Computed values

compound, space group, functional, result
Na2VPN4, I-4, r²SCAN, electron effective mass in the ab plane 2.9 m_e; electron m* (∥ c) 2.4 m_e
HfS2, R-3m, r2SCAN+rVV10, electron effective mass in the ab plane 0.45 m_e; electron m* (∥ c) 1.6 m_e
2H-CuInO2, P63/mmc, r²SCAN, electron effective mass in the ab plane 0.48 m_e; electron m* (∥ c) 0.58 m_e
YTeAt, Pmmn, r2SCAN+rVV10, effective electron mass in the b direction 0.55 m_e; me*[100] 0.69 m_e; electron m* (∥ c) 1.3 m_e
Tl3Bi3NpS8, R-3m, r2SCAN+rVV10, electron effective mass in the ab plane 0.24 m_e; electron m* (∥ c) 0.23 m_e
Ga2Mo3O12, Pbcn, r²SCAN, effective electron mass in the b direction 6.6 m_e; electron m* (∥ c) 7.4 m_e; me*[100] 22 m_e
ZnIn2SeS3, P1, r2SCAN+rVV10, effective mass of electrons at an angle of 9° to [11−1] 0.19 m_e; effective mass of electrons at an angle of 4° to [1−10] 0.20 m_e; conduction-band effective mass at 18° from the normal to the (001) plane 0.23 m_e
Al4SnS7, Pc, r²SCAN, electron effective mass in a direction tilted 2 degrees from the a axis 0.44 m_e; conduction-band effective mass at 2° from the normal to the (001) plane 0.91 m_e; effective electron mass in the b direction 5.6 m_e
La2AgScSe5, Cmc21, r2SCAN+rVV10, me*[100] 0.58 m_e; electron m* (∥ c) 0.79 m_e; effective electron mass in the b direction 2.8 m_e
LiIn5Cl6, C2/m, r2SCAN+rVV10, electron effective mass at 18° from the c axis 0.21 m_e; effective electron mass in the b direction 0.63 m_e; effective electron mass at 18° to the a* axis 0.97 m_e
bobjonesite (VO(SO4)·3H2O), -, r2SCAN+U+rVV10, electron effective mass at 2° from the c axis 28 m_e; effective electron mass in the b direction 37 m_e
C4H8ClNO2S, P21/c, r2SCAN+rVV10, effective electron mass in the b direction 4.7 m_e; electron m* (∥ c) 6.4 m_e
La3AsO3, C2/m, r²SCAN, conduction-band effective mass at 3° from the normal to the (001) plane 0.89 m_e; electron effective mass in a direction tilted 3 degrees from the a axis 1.6 m_e; effective electron mass in the b direction 2.3 m_e
AuF, I41/amd, r²SCAN, electron effective mass in the ab plane 1.6 m_e; electron m* (∥ c) 1.3 m_e
Rb2BeMnS4, Fddd, r2SCAN+rVV10, effective electron mass in the b direction 2.6 m_e; me*[100] 4.3 m_e; electron m* (∥ c) 9.9 m_e
C11H14N2O4S, P21, r2SCAN+rVV10, electron effective mass in a direction tilted 5 degrees from the a axis 3.0 m_e; effective electron mass in the b direction 9.6 m_e; conduction-band effective mass at 5° from the normal to the (001) plane 16 m_e
CaC8O4F4·4H2O, P21/m, r2SCAN+rVV10, me*[100] 3.3 m_e; effective electron mass in the b direction 8.7 m_e
RbAlBP2O8(OH), P21/c, r²SCAN, effective mass of electrons at an angle of 10° to [10−1] 0.57 m_e; effective electron mass in the b direction 0.62 m_e; effective mass of electrons at an angle of 11° to [101] 0.63 m_e
TlTbIn2Cl6, R3, r2SCAN+rVV10, electron effective mass in the ab plane 1.6 m_e; electron m* (∥ c) 0.69 m_e
CsMgP, P4/nmm, r2SCAN+rVV10, electron effective mass in the ab plane 0.37 m_e; electron m* (∥ c) 1.4 m_e
C13H12BrCl2NO5, P-1, r2SCAN+rVV10, electron effective mass in a direction tilted 31 degrees from the a axis 8.8 m_e; effective mass of electrons at an angle of 18° to [11−1] 18 m_e
SrLaCuTe3, Pnma, r2SCAN+rVV10, effective electron mass in the b direction 0.35 m_e; electron m* (∥ c) 0.94 m_e; me*[100] 0.95 m_e
InTeI, P21/c, r2SCAN+rVV10, effective mass of electrons at an angle of 4° to [101] 0.43 m_e; effective electron mass in the b direction 0.48 m_e; [10−1]-direction electron mass 2.2 m_e
K2YbMgBi2, P-4m2, r2SCAN+rVV10, electron effective mass in the ab plane 0.37 m_e; electron m* (∥ c) 0.47 m_e
K2Zn3SiAs4, C222, r²SCAN, me*[100] 0.18 m_e; electron m* (∥ c) 0.18 m_e; effective electron mass in the b direction 2.5 m_e
InBO2, P41, r²SCAN, electron effective mass in the ab plane 2.1 m_e; electron m* (∥ c) 0.47 m_e
CsGdFeO3, P21/m, r2SCAN+U, effective electron mass in the b direction 1.6 m_e; electron effective mass in a direction tilted 15 degrees from the a axis 2.1 m_e; conduction-band effective mass at 15° from the normal to the (001) plane 2.4 m_e
BiGaCl4, C2/c, r2SCAN+rVV10, effective electron mass in the b direction 0.49 m_e; electron effective mass at 14° from the c axis 0.84 m_e; effective electron mass at 14° to the a* axis 2.2 m_e
Ba2Mn(BO3)2, R-3m, r2SCAN+U, electron effective mass in the ab plane 0.64 m_e; electron m* (∥ c) 0.34 m_e
NaIO3, P63, r²SCAN, electron effective mass in the ab plane 1.8 m_e; electron m* (∥ c) 1.1 m_e
C11H19NO5, P21, r2SCAN+rVV10, effective electron mass in the b direction 14 m_e; effective mass of electrons at an angle of 4° to [101] 16 m_e; effective mass of electrons at an angle of 22° to [10−1] 30 m_e
MgMnMo2N4, P2/c, r²SCAN, effective electron mass in the b direction 1.2 m_e; effective electron mass at 9° to the a* axis 2.7 m_e; electron effective mass at 9° from the c axis 3.8 m_e